Computed values

Ir₅Ge₇ (I4mm) was studied in vdW-DF-cx, where its density of states within about 0.4 eV of the Fermi level equals 0.385 states/eV per atom.
TaNb₆C₂N₅ (P6̄m2) was studied in TPSS, where its density of states within about 0.4 eV of the Fermi level equals 0.384 states/eV per atom.
MgPt₂Zn₂Ga₂ (R3̄m) was studied in r2SCAN+rVV10, where its density of states within about 0.4 eV of the Fermi level equals 0.246 states/eV per atom.
A neutral Cu-on-In antisite in InCu3O2 (Ibam) (36-atom cell) was studied in PBEsol, where its density of states within about 0.4 eV of the Fermi level equals 0.148 states/eV per atom.
Within PBEsol, the point defect Cu_{Sn} in A15 Ta₃Sn (1 in 8) is found to have a density of states within about 0.4 eV of the Fermi level of 1.066 states/eV per atom.
Within r²SCAN, a neutral C interstitial in PdNi3In6 (P3m1) (30-atom cell) is found to have a density of states within about 0.4 eV of the Fermi level of 0.311 states/eV per atom.
Within HSE06, the point defect Y_{La} (site 1 of 3) in La₅Ru₂Ga (Fmmm) (1 in 20) is found to have a density of states within about 0.4 eV of the Fermi level of 0.735 states/eV per atom.
Within HSE06, a neutral B interstitial in Sr4ZnIn (P4/mmm) (24-atom cell) is found to have a density of states within about 0.4 eV of the Fermi level of 0.647 states/eV per atom.
The point defect Zr_{Sb} in famatinite (Cu₃SbS₄) (1 in 4) was studied in r²SCAN, where its density of states within about 0.4 eV of the Fermi level equals 0.383 states/eV per atom.
TiNbCAs (P6₃mc) was studied in r²SCAN, where its density of states within about 0.4 eV of the Fermi level equals 0.282 states/eV per atom.
Within r²SCAN, the point defect Sn_{Ga} in a sheet of Ni₃GaTe₂ (11.1% Sn) is found to have a density of states within about 0.4 eV of the Fermi level of 0.585 states/eV per atom.
Within TM, TiMoSi (P31m) is found to have a density of states within about 0.4 eV of the Fermi level of 0.827 states/eV per atom.
Within r²SCAN, Au9AgIn2 (P4/mmm) is found to have a density of states within about 0.4 eV of the Fermi level of 0.299 states/eV per atom.
Within HSE06, Sc₄Si₃ (I4̄3d) is found to have a density of states within about 0.4 eV of the Fermi level of 0.368 states/eV per atom.
The neutral point defect Vac_{Al} in Ti₂IrRhNi₂Al₂ (P4̄m2) (32-atom cell) was studied in r2SCAN+rVV10, where its density of states within about 0.4 eV of the Fermi level equals 0.713 states/eV per atom.
Within rev-vdW-DF2, the point defect Al_{B} in SrIr₂B₂ (Fddd) (1 in 12) is found to have a density of states within about 0.4 eV of the Fermi level of 0.208 states/eV per atom.
Within mBEEF, a neutral La vacancy (next to 2 In and 10 La) in La7In (Fm-3m) (32-atom cell) is found to have a density of states within about 0.4 eV of the Fermi level of 1.426 states/eV per atom.
Within N12, the point defect Cd_{In} in In₃Te₄ (P4̄3m) (1 in 12) is found to have a density of states within about 0.4 eV of the Fermi level of 0.418 states/eV per atom.
The neutral point defect Vac_{N} (next to 3 Mo, 1 Ta and 2 W) in TaWMo₂N₄ (C2) (24-atom cell) was studied in mBEEF, where its density of states within about 0.4 eV of the Fermi level equals 0.381 states/eV per atom.
The neutral point defect Vac_{Bi} (5-fold site) in Hf₂GaBi₃ (P4̄m2) (24-atom cell) was studied in HSEsol, where its density of states within about 0.4 eV of the Fermi level equals 0.387 states/eV per atom.
The neutral point defect Cuᵢ in NbWS₂Se₂ (Cm) (24-atom cell) was studied in r2SCAN+D3(BJ), where its density of states within about 0.4 eV of the Fermi level equals 0.339 states/eV per atom.
Si3C (P-6m2) was studied in GFN1-xTB (tight binding), where its density of states within about 0.4 eV of the Fermi level equals 0.204 states/eV per atom.
The neutral point defect Pt_{Nb} (next to 10 Nb and 4 Pt) in Nb₄Pt (Fmmm) (35-atom cell) was studied in rev-vdW-DF2, where its density of states within about 0.4 eV of the Fermi level equals 0.946 states/eV per atom.
The neutral point defect Ni_{Ir} in Ru₄IrNiAl₄ (P4mm) (40-atom cell) was studied in HSE03, where its density of states within about 0.4 eV of the Fermi level equals 0.593 states/eV per atom.